[PBEsol at r²SCAN's lattice] zincite (zinc oxide), sodium–sulfur defect pair (Na_Zn–S_O), q = +1, point group C1: bond length r(S–O) in the defect centre = 1.725 Å